Simulation summary

With PBE0-D3(BJ), we obtain for the gas-phase reaction Hf(SiMe3)4 → Hf(SiMe3)3 + SiMe3 a Hf-Si internuclear distance to the outgoing ligand in the undissociated reactant of 2.742 Å, a Σ(Wiberg-Mayer bond orders) to the leaving ligand of 0.86, a relaxed bond stiffness (inverse compliance) of the bond being cleaved of 107 N/m, a Bader charge of the leaving ligand in the reactant of -0.43 e and an electronic bond dissociation energy without fragment relaxation of 266 kJ mol⁻¹.